{"formula": "In on Hf's site near the interface of amorphous HfO2 on amorphous InGa3Zn2O8", "case": "2.2 Å into the amorphous HfO2 from interface 2, at a site bonded to 6 O", "xc": "TASK", "remark": "one site in one model; a metastable level in HSE06; the glass itself may hold the carrier; involves a charge at which the stack's own anions bond to each other; the same calculation in HSE06 missed its lab check", "Fermi level above the amorphous InGa3Zn2O8 VBM at which charge states +1 and 0 have equal formation energy [eV]": 0.23}
{"formula": "N on O's site near the interface of amorphous Al2O3 on amorphous InGa3Zn2O8", "case": "6.3 Å into the amorphous InGa3Zn2O8 from interface 1, at a site bonded to 1 Ga + 2 In + 1 Zn", "xc": "r2SCAN", "remark": "one site in one model; one charge is only metastable; the glass itself may hold the carrier; includes a wider rearrangement of the stack; not converged with the cell's size; an unsure charge correction; its depth differs with its charge; the same calculation in HSE06 missed its lab check", "Fermi level above the amorphous InGa3Zn2O8 VBM at which charge states +3 and +2 have equal formation energy [eV]": 2.13}